formula & case & functional & remark & ETS − E(separated reactants) [eV] & energy barrier with respect to the adsorbed state [eV] & shift of the transition-state energy by the inhibitor, inhibited less uninhibited surface, each at its best site [eV] \\
\hline
clean (110) surface of tungsten & reaction Mo(cht)(CO)3 → Mo(cht)(CO)2* + CO* (Mo(cht)(CO)3 = tricarbonyl(cycloheptatriene)molybdenum) at a full inhibitor layer of pyridine (bound by pyridine → C5H4N* + ½ H2; 4.7 per nm²), supercell area of 1.48 nm² & rev-vdW-DF2//r2SCAN+rVV10 & not checked against measurements; a higher saddle may lie on the way; the inhibitors move aside, over an unknown barrier & 2.41 & 2.95 & 7.63 \\